Computed values

CaMg₂AsBi [P3m1] by GW (G0W0@PBE) -> calculated smallest valence-to-conduction band gap at the same k-point 1.242 eV